We ran DFT (r2SCAN) on the (001) face of Sc₄Bi₂O (I4/mmm) and found that its γ_surf is 0.52 J/m2.

When the (021) face of Ba₅Nb₂O₉(O₂) (C2/c) is calculated with DFT (r2SCAN), the γ_surf is 0.83 J/m2.